Calculated properties

Calculations on a hafnium atom occupying a zirconium lattice site (6-fold site) in AlZr3N2 in P63/mmc (1/24 substitution) with r2SCAN+SOC yield a density of states within about 0.4 eV of the Fermi energy of 0.410 states/eV per atom. With DFT-PBEsol, we obtain for the neutral germanium vacancy (site 1 of 7) in SnGe13 in Imm2 (in the germanium-rich limit, using a cell of 28 atoms) an E_form of 1.59 eV. Calculations on a neutral Ge vacancy in a sheet of Ge6SnSe8 (30-atom cell) with DFT (LDA) yield a calculated width of the largest electronic gap close to E_F of 0.466 eV and a calculated energy gap between occupied and unoccupied states of 0.466 eV. Calculations on Ag3Pd in Pmmn with PET-OMat-S (machine-learned potential) yield a heat of formation of -0.06 eV per atom. With DFT-PBEsol, we obtain for an indium atom occupying an aluminum lattice site in Al2CuMo in P4/mmm (6.25% In-doped) a density of states within about 0.4 eV of the Fermi energy of 0.566 states/eV per atom and a largest atomic spin magnetic moment of 0.000 μ_B. With PET-OMat-S (machine-learned potential), we obtain for the (11-20) surface of LiAuC2 in P-6m2 (9.4 Å film) an E_surf of 0.19 J/m2. With PET-OMat-S (machine-learned potential), we obtain for a carbon atom occupying a boron lattice site in AlB2-type ScB2 (1/16 substitution) a substitutional energy of 0.41 eV. Calculations on ScI3 in R-3 with r2SCAN+D3(BJ) yield a heat of formation of -1.73 eV per atom. As measured, it has a formation enthalpy of -531.7 kJ/mol (298 K). Calculations on Co2TaB4 in Immm with DFT-PBEsol (remark: without LO-TO splitting) yield a top zone-centre optical mode of 823 cm-1. Calculations on the neutral tantalum vacancy (3-fold site) in Ta4B3Sn in P63/mmc (48-site supercell) with hybrid DFT (HSE06) yield a density of states within about 0.4 eV of the Fermi energy of 0.202 states/eV per atom. With MACE-MPA-0 (machine-learned potential), we obtain for neutral antisite zinc on the silver sublattice in InZn3Ag3 in P63/m (28-atom simulation cell, with respect to the elemental phases) an E_form of 0.21 eV. Calculations on Cu substituting for Rh in Mg3Rh3In in R-3m (1 in 12) with MACE-MPA-0 (machine-learned potential) yield a substitutional energy of 0.90 eV.